First-principles data

Task: estimate the HSE06 result for S on O's site next to Sc on Hf's site in monoclinic HfO2 (space group P21/c) (remark: a level of S_O–Sc_Hf may be missing).
Answer: metastable transition level ε(4+/3+) measured from the VBM 0.71 eV, metastable transition level ε(4+/3+) measured down from the CBM 4.97 eV, metastable transition level ε(3+/2+) measured from the VBM 2.13 eV, metastable transition level ε(3+/2+) measured down from the CBM 3.56 eV, metastable transition level ε(2+/+) measured from the VBM 1.27 eV and metastable transition level ε(2+/+) measured down from the CBM 4.42 eV